Calculated properties

We ran r²SCAN on a Ta atom occupying a Hf lattice site (site 1 of 2) in Hf₄NbN₅ (hafnium niobium nitride) (R3̄m, no. 166) (doped with 8.33% tantalum) and found that its lattice parameter a is 3.177 Å, its unit-cell parameter c is 38.77 Å, its mean distance between the dopant and its 6 nearest neighbours is 2.277 Å and its volume change per atom is -0.455 %.
When a Si atom occupying an As lattice site in Ga₄P₂AsSb (Amm2, no. 38) (1-in-4 replacement) is calculated with r²SCAN, the substitution energy is 1.33 eV.
When the Ta-Nb-Fe compound Ta₅NbFe₇ (R3m, no. 160) is calculated with GGA-PBEsol, the mean atomic volume is 13.5 Å³/atom.
We ran vdW-DF2 on Mn substituting for Hf (site 2 of 2) in Hf4TiC5 (C2/m) (1 in 12) and found that its D(E) averaged from about 0.4 eV below to about 0.4 eV above EF is 0.172 states/eV per atom, its spin polarization around the Fermi energy is 4.19 %, its net spin magnetisation per cell is 2.599 Bohr magnetons and its largest local spin magnetic moment μ_spin is 2.631 Bohr magnetons.